Calculated properties

Mn8V3CrIr4 in Pm-3m, no. 221 / PET-OMat-S (machine-learned potential) (remark: without LO-TO splitting) / ω_max(Γ) 261 1/cm
Fe2CoGe in P4/mmm, no. 123 / optPBE-vdW / mL (most magnetic element) 0.054 Bohr magnetons
Gd4GeAsSe2 in P2/m / PET-OMat-S (machine-learned potential) (remark: without LO-TO splitting) / ω_max(Γ) 180 1/cm
NbV4Co5 in P4/mmm, no. 123 / LDA / density of states within about 0.2 eV of the Fermi energy 1.199 states/eV per atom
AlBiS in C2/m, no. 12 / r2SCAN+D3(BJ) / density ρ 5.471 g/cc / mean nearest-neighbour (NN) spacing 2.439 Å / b 3.882 Å / unit-cell parameter c 7.323 Å / conventional unit cell angle β 111.7 degrees / mean Al-site bond distance (CN = 4) 2.433 Å
ordered Ba0.5Sr0.5FeO3 in P4/mmm, no. 123 / PET-OMat-S (machine-learned potential) / shear modulus (VRH average) 79.20 GPa / isotropic Young's modulus in the Voigt–Reuss–Hill (VRH) scheme 194.9 GPa / elastic tensor component C11 211.7 GPa / elastic tensor component C12 76.07 GPa / elastic tensor component C13 74.41 GPa / elastic tensor component C33 213.3 GPa
MgLi2SiS4 in Aem2, no. 39 / LDA / optical reflectance for 589 nm light 17.41 % / optical constant n at 589 nm 2.422 / 589 nm extinction coefficient 0.139 / optical constant n at 193 nm 2.166 / 193 nm extinction coefficient 1.446
CrW3C2N2 in P-6m2, no. 187 / MACE-MPA-0 (machine-learned potential) / elastic tensor component C44 168.3 GPa / Hill-averaged Poisson ratio 0.317 / longitudinal wave speed cL in a polycrystal 6.912 km s⁻¹ / vt (polycrystal) 3.575 km s⁻¹ / ΘD (elastic) 555.6 K
VMo5Ge2 in P-4m2, no. 115 / r2SCAN / a 4.930 Å / unit-cell parameter c 4.856 Å / density ρ 9.510 g/cc / mean nearest-neighbour (NN) spacing 2.512 Å
indium(III) antimonide (InSb) in Pmna, no. 53, +3% strain along [001], no Poisson relaxation / LDA / density of states within about 0.4 eV of the Fermi energy 0.552 states/eV per atom
AgHgSI in Pmma, no. 51, (001) plane strained biaxially by +2.4% / PBEsol (remark: doubtful: it relaxed to a cell whose proportions differ from the given one's by over 8%) / CBM effective mass 0.27 mₑ
zinc dibromide (ZnBr2), isolated sheet / LDA / calculated band gap 3.39 eV